Simulation summary

| Crystal | Symmetry | Method | ΔEf [eV atom⁻¹] |
|---|---|---|---|
| CCeN2Zr2 | #12 | r²SCAN | -1.54 |